With HSE06+D3(BJ), we obtain for ZrSnSSe3 (space group Cm) (+1.6% biaxial strain in the (100) plane, other dimensions held) (remark: doubtful) a theoretical energy gap of 0.29 eV.
Calculations on the potassium bismuth niobium selenide KBi2NbSe6 (space group C2/m) with DFT (PBEsol) yield a volume of 29.1 Å^3/atom.
Calculations on intermetallic Hf3RhFe2Al3 (space group P-62m) with optB86b-vdW (remark: doubtful: it includes the strain energy of another functional's geometry) yield an E_form of -0.57 eV/atom.
Calculations on the zirconium titanium tin sulfide ZrTiSnS6 (space group R-3) (R-3-ordered, unlike-pair fraction 0%) with DFT-LDA yield a theoretical energy gap of 0.24 eV.
Calculations on the barium aluminum zirconium oxide BaAl2ZrO6 (space group R-3) with revTPSS yield an E_form of -3.10 eV/atom.
Calculations on the beryllium mercury zinc sulfide Be3Hg2Zn3S8 (space group P3m1) with r2SCAN meta-GGA yield an E_form of -0.78 eV/atom.
With HSE06 hybrid DFT, we obtain for intermetallic Sr2Ir (space group Fm-3m) an E_form of -0.03 eV/atom.
Calculations on Ge2H12Al2N2 (space group P21/c) with HSE06 hybrid DFT yield a theoretical energy gap of 4.43 eV.
Calculations on TaPd2Au (space group I4/mmm) with DFT (PBEsol) yield a calculated density of 15.81 g/cm3, a mean nearest-neighbour (NN) spacing of 2.790 Å, a lattice parameter a of 3.945 Å, a lattice parameter c of 7.974 Å and an average distance from the Au site to its 12 nearest neighbors of 2.800 Å.
With HSE06 hybrid DFT, we obtain for the silver lithium molybdenum oxide Ag2Li2MoO4 (space group C2/m) (lattice fixed to that of Na2Li2MoO4) a theoretical energy gap of 0.00 eV.
With HSE06 hybrid DFT, we obtain for Hg2ZnSe3 (space group P-3m1) a theoretical energy gap of 0.00 eV.
With LAK, we obtain for the silver oxide Ag2O (space group Pnma) a density of states within about 0.4 eV of the Fermi energy of 0.198 states/eV per atom.
With r2SCAN meta-GGA, we obtain for Nb4Ta3C2N5 (space group R3m) (under 8 GPa pressure) a volumetric change of -2.393 %.
Calculations on Pt3Zn7 (space group Amm2) with PET-OMat-S (machine-learned potential) yield a VRH shear modulus G of 34.14 GPa, a VRH-averaged elastic modulus E of 93.38 GPa, a VRH Poisson's ratio of 0.367, an isotropic aggregate VP of 3.731 km/s, a polycrystalline transverse sound velocity of 1.708 km/s and a θD from elastic constants of 233.4 K.
With DFT-LDA, we obtain for Ni2Ru5Si2Ge2 (space group P3m1) a density of states within about 0.4 eV of the Fermi energy of 0.806 states/eV per atom.
Calculations on intermetallic AuCuIn2Pb4 (space group P3m1) with PET-MAD-S 1.6 (machine-learned potential) yield a C44 of 15.85 GPa, a VRH Poisson's ratio of 0.376, an isotropic aggregate VP of 2.586 km/s, a polycrystalline transverse sound velocity of 1.154 km/s and a θD from elastic constants of 129.4 K.
With DFT (PBEsol), we obtain for intermetallic AuCu2Li (space group I-4m2) a K0 of 119 GPa.
With PET-OMat-S (machine-learned potential), we obtain for intermetallic VAg5Zn4 (space group P4/mmm) a lowest zone-centre optic mode frequency (negative when imaginary) of 39.21 cm^-1.
Calculations on the lead phosphide Pb3P4 (space group P-43m) with r2SCAN meta-GGA yield a volume of 27.6 Å^3/atom.
With HSE06 hybrid DFT, we obtain for intermetallic Fe7Ni5 (space group Pmm2) a theoretical energy gap of 0.00 eV.
With r2SCAN meta-GGA, we obtain for intermetallic Ti10TaNb (space group C2/m) ((001) biaxial strain, ε = +2.4%) a maximum first-shell bond length around tantalum of 2.961 Å and a (001) out-of-plane strain of -3.938 %.
With r2SCAN meta-GGA, we obtain for the lutetium thallium selenide LuTlSe2 (space group R-3m) a C33 of 76.96 GPa, a C44 of 27.54 GPa, a VRH Poisson's ratio of 0.251, an isotropic aggregate VP of 3.166 km/s, a polycrystalline transverse sound velocity of 1.827 km/s and a θD from elastic constants of 198.7 K.
With r2SCAN+D3(BJ), we obtain for C4H10N2S4 (space group P21/c) (remark: doubtful) a hole effective mass mh* harmonically averaged over directions of 1.328 m_0.
With vdW-DF2, we obtain for Pb2NbS5Se (space group P3m1) a density of states within about 0.2 eV of the Fermi energy of 0.382 states/eV per atom.